DFT results

Within HSE06 hybrid DFT, a H interstitial paired with N incorporated on the O sublattice in ZnO (zinc oxide) (charge +1, spin 1/2, about Cs symmetry, nucleus: Zn with 3 O at 1.90 to 1.93 Å and 1 H at 2.09 Å, 2.76 Å from the atom with the most spin) (remark: the isotropic part lacks core polarization) is found to have an isotropic ⁶⁷Zn hyperfine coupling a of -8.52 MHz and an axial ⁶⁷Zn hyperfine coupling b (A∥ = a + 2b) of 0.94 MHz.